crystal, symmetry, functional, result
CdUF6, "Fm-3m, no. 225", r2SCAN+U, average Bader charge of Cd 1.57 e; average Bader charge of U 2.89 e; average Bader charge of F -0.74 e
CrSe3, "P2_1/m, no. 11", r2SCAN+rVV10 shifted to the HSE06 gap, static refractive index n(0) 3.40; ion-clamped dielectric constant 11.5; n at 589 nm 3.74; Δn (long-wavelength limit) 0.467; refractive-index anisotropy at 589 nm 0.663; threshold energy for direct absorption of 1 per micrometer 1.14 eV
SrMg2Sn2, "P2_1/m, no. 11", HSE06, calculated electronic band gap Eg with SOC included 0.00 eV
Y3Rh9Ga3Si2, "P-62m, no. 189", r²SCAN, unscreened free-electron (Drude) plasma energy 2.42 eV; lowest of the three principal unscreened plasma energies 2.06 eV; position of the lowest plasmon resonance 13.35 eV; solar absorptance at zero transmittance 44 %; visible light transmittance of a 10 nm film 24 %; hyperbolic window width 0.00 eV
K2LaPaSe4, "P2/m, no. 10", r2SCAN+rVV10, modulus of the Pa atomic spin moment with SO coupling 1.28 μ_B; net spin moment μS from a spin-orbit calculation 1.90 μB per formula unit
VRhPt4, "Cmc2_1, no. 36", r²SCAN, bulk modulus K 249 GPa
Rb2Ag2CaBr6, "C2/m, no. 12", r2SCAN+rVV10, effective mass of electrons 0.41 m₀
CaAu2In2, "P2_1/m, no. 11", r²SCAN, N_3d(EF) of Ca in states/(eV·Ca atom) 0.26; N_5d(EF) of Au in states/(eV·Au atom) 0.065; N_5s(EF) of In in states/(eV·In atom) 0.062; N_5p(EF) of In in states/(eV·In atom) 0.37
TiNiIrGa, F-43m, r²SCAN, shortest Ni–Ga bond length 2.60 Å; shortest Ti–Ir bond length 2.60 Å; shortest Ti–Ni bond length 2.60 Å
Ba2AcNbO6, "R-3, no. 148", r²SCAN, main component Vzz of the EFG tensor at Ba 7.60 ×10²¹ V/m²; EFG asymmetry parameter η at the Ba site 0.00; Ba quadrupolar coupling constant CQ (absolute value) 43.4 MHz; highest NQR transition frequency for Ba 21.7 MHz; main component Vzz of the EFG tensor at Ac 25.3 ×10²¹ V/m²; EFG asymmetry parameter η at the Ac site 0.00
Cs2PtBr4, "P4/mmm, no. 123", r2SCAN+rVV10, shear modulus G 7.0 GPa; Young's modulus of elasticity 17.4 GPa; Poisson's ratio (μ) 0.25; D_calc 4.59 g/cc; K 11.4 GPa; AU 0.56
In2CrF4, "P2/m, no. 10", r2SCAN+U+rVV10, product of resistivity and electron mean free path along the least favourable axis 877 ×10⁻¹⁶ Ω m²
Zr6Ni2N, C2/m, r²SCAN, elastic stiffness C44 57.2 GPa; elastic stiffness C55 46.1 GPa; elastic stiffness C66 58.5 GPa; elastic stiffness C15 9.5 GPa; elastic stiffness C25 10.9 GPa; elastic stiffness C35 -1.0 GPa
CaMgGe2S6, "C2/c, no. 15", r²SCAN, "occupation n_4s per Ge atom 1.2; germanium 4s band centre (filled states only, valence band top at zero) -10.43 eV; occupation n_4p per Ge atom 2.1; occupation n_3p per S atom 4.8; sulfur 3p band centre (filled states only, valence band top at zero) -2.44 eV"
Ba3Gd2O7, "I4/mmm, no. 139", r²SCAN, reflectance trough wavelength 490 nm; dip reflectivity R_dip 3 %
TlAgI2, "I4/mcm, no. 140", r2SCAN+SOC, valence-band spin-splitting energy 0.00 meV; valence-band linear Rashba/Dresselhaus spin-splitting coefficient 0.00 eV Å; conduction band spin-splitting energy 0.00 meV; spin-splitting coefficient αCB 0.00 eV Å